DFT results

Within r²SCAN+rVV10, the reaction MoOCl4 → MoOCl4(Cl)* (in which the surface's Si-Cl bond parts, with what it took from the surface in brackets) on (101) surface of α-cristobalite SiO2 with an areal chlorine density of 4.9 nm⁻² (1.63 nm² cell) is found to have a O-Si distance at the transition state (a bond that the reaction forms) of 1.99 Å, a Si-Cl distance at the transition state (a bond that the reaction breaks) of 2.21 Å, a lower bound on the transition state's imaginary frequency of 59 cm-1 and a zero-point correction to the transition-state energy (relative to the separated reactants) of 0.01 eV.